First-principles data

## hexagonal intermetallic Ti₆MnSn₂ (No. 189)
DFT-r2SCAN results
remark: metallic, and in good metals electrons carry most of the heat
bulk-to-shear modulus ratio: 1.95
longitudinal speed of sound: 5.58 km s⁻¹
transverse speed of sound: 3.08 km s⁻¹
average acoustic velocity: 3.43 km s⁻¹
TD: 392 K
lower limit of lattice thermal conductivity: 0.96 W/m-K

## MgRh3 (I4/mmm)
DFT-r2SCAN results
ħω_p: 4.58 eV
root mean square (RMS) electron velocity on the Fermi surface: 4.04 ×10⁵ m/s
resistivity–mean free path product (ρλ): 10.5 ×10⁻¹⁶ Ω m²
smallest principal plasma frequency: 3.83 eV
maximum plasma energy ħω_p: 4.91 eV
ρλ along the most favorable axis: 10.2 ×10⁻¹⁶ Ω m²